formula, symmetry, method, electronic density of states at the Fermi level N(EF) [per eV per atom]
hafnium tin carbide Hf3SnC, Cmcm, r²SCAN, 0.41